Calculated properties

AlN, complex of an Al vacancy and Ga substituting for Al (V_Al–Ga_Al), charge -1, spin 1, about C1 symmetry, nucleus: Al with 4 N at 1.87 to 1.89 Å, 1.87 Å from the atom with the most spin / DD-PBE0 on HSE06 geometries / ²⁷Al CQ 3.09 MHz / N↑ − N↓ in the atom's Voronoi cell 0.001 electrons
alpha-Al2O3, complex of Ga substituting for Al and C substituting for Al (Ga_Al–C_Al), charge +2, spin 1/2, about C1 symmetry, nucleus: Al with 6 O at 1.86 to 2.02 Å, 2.02 Å from the atom with the most spin / PBEsol on HSE06 geometries / ²⁷Al CQ 3.50 MHz / N↑ − N↓ in the atom's Voronoi cell -0.004 electrons